Calculated properties

formula	symmetry	case	method	remark	ΔH_f [eV atom⁻¹]
CdHg6SeTe4S2	Cm	-	r²SCAN	-	-0.27
Rb3K2CuAsP	R3m	-	WC	-	-0.28
LiCd2GaSe2S2	Fmm2	-	LDA	doubtful: it includes the strain energy of another functional's geometry	-0.79
hexagonal Ag₂V₃S₆Te	P6̄2m	-	SevenNet-0 (machine-learned potential)	-	-0.67
orthorhombic cesium rubidium palladium hydride CsRbPdH₂	Cmcm	-	r²SCAN	-	-0.30
Ga2Te5	Cmc21	-	rVV10	-	-0.21
orthorhombic SnGeCSi₅	P222	-	HSE	doubtful: it includes the strain energy of another functional's geometry	0.34
rhombohedral InGa₃PAs₃	R3m	-	SOGGA	doubtful: it includes the strain energy of another functional's geometry	-0.22
rhombohedral Ti₂Cr₂CN₃	R3̄m	-	MACE-MPA-0 (machine-learned potential)	-	-1.01
orthorhombic Hf₄Fe₄Ir₂Rh₂AlIn₃	Fmm2	-	GGA-PBEsol	-	-0.50
monoclinic PdNb₂S₃Se₃	Cm	two-dimensional crystal, 1L	PET-MAD-S 1.6 (machine-learned potential)	doubtful: it includes the strain energy of another functional's geometry	-0.88
monoclinic Zn₂CdHgTeSe₃	Cm	-	SevenNet-0+D3(BJ) (machine-learned potential)	-	-0.46